DFT results

Cl4F2Rb2Sn [C2/m] by r²SCAN0 -> calculated E_gap 6.1 eV
Ge3N8Si2Zr [R-3m] by GLLB-SC (remark: doubtful) -> harmonic average of the effective mass of holes over crystal directions 0.680 mₑ
BaBi2O2S3Sr [Cm] by HSE12s -> calculated smallest direct gap 2.211 eV, harmonic average of the effective mass of holes over crystal directions 0.646 mₑ
AlCHf2In [P4/mmm] by PBEsol -> heat of formation -0.3 eV atom⁻¹
CdPbSTe [Cm] by PET-MAD-S 1.6 (machine-learned potential) -> polycrystalline shear modulus in the Voigt-Reuss-Hill approximation 18.10 GPa, polycrystalline Young's modulus (Hill) 48.67 GPa, Hill-averaged Poisson ratio 0.344, longitudinal wave velocity of the polycrystalline aggregate 3.226 km s⁻¹, aggregate shear-wave velocity VS 1.573 km s⁻¹, Debye temperature ΘD from the average sound velocity 174.9 K
Cu3GaHf2 [R-3m] by PET-OMat-S (machine-learned potential) -> V/N 15 Å³/atom
AlFeMnPt [F-43m] by r²SCAN (remark: doubtful: the run may have ended in a false, metastable or unconverged electronic or spin state) -> N(E) within ~0.2 eV of EF 1.325 states/eV per atom, average Fermi velocity 2.127 10⁵ m/s, degree of spin polarisation around EF -70.62 %, maximum atom-resolved spin moment 3.542 μ_B
stannite Cu2HgS4Sn, uniaxial strain ∥ [110]: +2% by PBEsol -> V/N 21 Å³/atom
I6InPbSc [P312] by r²SCAN -> V/N 44 Å³/atom
geversite (platinum diantimonide) by r²SCAN -> N(E) within ~0.4 eV of EF 0.140 states/eV per atom
AsLuO8TaY [I-4m2] by PET-OMAD-S (machine-learned potential) -> lowest optical phonon frequency at Γ (imaginary shown as negative) 74.75 1/cm
K2Rb2SSe [Pmn21], (010) in-plane biaxial strain of +1%, no out-of-plane cell relaxation by HSE06 -> calculated smallest direct gap 3.002 eV